Calculated properties

RPBE ΔSCF on r2SCAN+rVV10 geometries gives a surface Co atom (bonded to 7 Si, and to Zr of the adsorbate; 0.4 Å below the adsorbate-free surface's top heavy atom) beside intact adsorbed ZrCl4 on clean Si-Co-Si trilayer-terminated CoSi2(111) (surface coverage 0.91 nm⁻²) (remark: its lab check passed, but had no case like this; at best metastable, as a reacted form is lower) a core-level Co 2p3/2 binding-energy shift (relative to the substrate's own line) of 0.14 eV.
PBEsol ΔSCF on r2SCAN+rVV10 geometries predicts that a surface Co atom (bonded to 9 Co, and to Mo of the adsorbate; level with the adsorbate-free surface's top heavy atom) beside reacted MoO2Cl2 (split into ClMoO2 (on Co) and Cl (on Co)) on clean (0001) surface of cobalt (surface coverage 1.19 nm⁻²) (remark: its lab check passed, but had no case like this; other products may be lower; about the mean of a spin-split line) has a core-level Co 2p3/2 binding-energy shift (relative to the substrate's own line) of 0.09 eV.